First-principles data

Calculations on the (110) surface plane of Rh2CdPb3 [Fmm2] (10.0-Å-thick slab) with DFT-PBE yield a surface energy of 0.74 J/m2. Calculations on La4BiSb [I4mm] with DFT-PBE yield an elastic constant C33 of 101.0 GPa, an elastic constant C44 of 23.72 GPa, a Poisson's ratio (Hill average) of 0.263, a longitudinal speed of sound in a polycrystal of 3.435 km/s, a transverse speed of sound in a polycrystal of 1.948 km/s and an elastic Debye temperature of 199.7 K.